Task: estimate the rev-vdW-DF2 result for orthorhombic LaLuO2Bi2S4 (Imma, no. 74).
Answer: mean atomic volume 22.0 Å³/atom